Computed values

Ba1 Ca1 Cu1 Sr2 (space group P4/mmm) by DFT (r2SCAN) → wavelength (dip in reflectance) 430 nm, reflectance (dip in reflectance) 43 %
BaSrAgGe (space group F-43m) by DFT (r2SCAN) → wavelength (dip in reflectance) 620 nm, reflectance (dip in reflectance) 41 %
C3 P1 Ti4 (space group R-3m) by DFT (r2SCAN) → wavelength (dip in reflectance) 700 nm, reflectance (dip in reflectance) 45 %
TiFe3Rh4 (space group P4/mmm) by DFT (r2SCAN) → wavelength (dip in reflectance) 390 nm, reflectance (dip in reflectance) 59 %
Ca1 Rh4 Si2 (space group P42/mnm) by DFT (r2SCAN) → wavelength (dip in reflectance) 600 nm, reflectance (dip in reflectance) 56 %
Al2 Sr2 Zn15 (space group R-3m) by DFT (r2SCAN) → wavelength (dip in reflectance) 740 nm, reflectance (dip in reflectance) 67 %
Ag1 Ca2 Cu3 P4 (space group P-4m2) by DFT (r2SCAN) → wavelength (dip in reflectance) 580 nm, reflectance (dip in reflectance) 31 %
Ir2 Mn1 Ti1 (space group Fm-3m) by DFT (r2SCAN) → wavelength (dip in reflectance) 740 nm, reflectance (dip in reflectance) 50 %
Sb1 Sn3 Y2 (space group I41/amd) by DFT (r2SCAN) → wavelength (dip in reflectance) 440 nm, reflectance (dip in reflectance) 47 %
Ac1 Cd5 (space group P6/mmm) by DFT (r2SCAN) → wavelength (dip in reflectance) 660 nm, reflectance (dip in reflectance) 63 %
ε-Cu3Sn (space group Cmcm) by DFT (r2SCAN) → wavelength (dip in reflectance) 660 nm, reflectance (dip in reflectance) 49 %
Ba1 Co2 In9 (space group P6/mmm) by DFT (r2SCAN) → wavelength (dip in reflectance) 550 nm, reflectance (dip in reflectance) 59 %
Mg2 Zn1 Zr2 (space group I4/mmm) by DFT (r2SCAN) → wavelength (dip in reflectance) 460 nm, reflectance (dip in reflectance) 52 %
Mg2 Ni3 Zn1 (space group R-3m) by DFT (r2SCAN) → wavelength (dip in reflectance) 390 nm, reflectance (dip in reflectance) 42 %
Rh3 Ta1 Zr2 (space group Immm) by DFT (r2SCAN) → wavelength (dip in reflectance) 410 nm, reflectance (dip in reflectance) 47 %
Sc3Pd4Al2 (space group P-3m1) by DFT (r2SCAN) → wavelength (dip in reflectance) 420 nm, reflectance (dip in reflectance) 38 %
C2 Hf1 Ta1 (space group R-3m) by DFT (r2SCAN) → wavelength (dip in reflectance) 550 nm, reflectance (dip in reflectance) 24 %
Pd2 Sr1 Zn4 (space group P42/mnm) by DFT (r2SCAN) → wavelength (dip in reflectance) 440 nm, reflectance (dip in reflectance) 49 %
Al1 Ca2 Cu3 (space group P63/mmc) by DFT (r2SCAN) → wavelength (dip in reflectance) 660 nm, reflectance (dip in reflectance) 65 %
Mn1 S4 V1 (space group C2/m) by r²SCAN+rVV10 → wavelength (dip in reflectance) 400 nm, reflectance (dip in reflectance) 33 %
Au2 La3 Mg3 Pd1 (space group P-62m) by DFT (r2SCAN) → wavelength (dip in reflectance) 400 nm, reflectance (dip in reflectance) 41 %
Au3 Ir2 Ti3 (space group P-62m) by DFT (r2SCAN) → wavelength (dip in reflectance) 410 nm, reflectance (dip in reflectance) 48 %
Ge1 Sb2 Ti6 (space group P-62m) by DFT (r2SCAN) → wavelength (dip in reflectance) 520 nm, reflectance (dip in reflectance) 43 %
Mg1 Rh4 Sn3 Y2 (space group P-4m2) by DFT (r2SCAN) → wavelength (dip in reflectance) 640 nm, reflectance (dip in reflectance) 51 %